r2SCAN gives the Zn-Al compound Zn5Al in P4/mmm an intraband plasma frequency of 10.11 eV, an rms band velocity at the Fermi level of 14.4 ×10⁵ m/s, a resistivity–mean free path product (ρλ) of 7.33 ×10⁻¹⁶ Ω m², a plasma frequency along the direction where it is lowest of 9.39 eV, a maximum plasma frequency of 10.45 eV and a ρ0λ along the best axis of 6.99 ×10⁻¹⁶ Ω m².
r2SCAN+rVV10 predicts that I2OPa in R3m has an iodine 5p occupation number per atom of 5.1 and a mean energy of the filled iodine 5p states measured from the valence band edge of -3.42 eV.
HSE06 predicts that BaUBr6 in Cc has a calculated minimum direct energy gap of 3.04 eV.
r2SCAN predicts that the Y-Zr-Rh compound YZrRh2 in P4/mmm has a hyperbolic window width of 0.00 eV and a mean imaginary dielectric constant ε₂ due to interband transitions at wavelengths of 800 to 2500 nm of 26.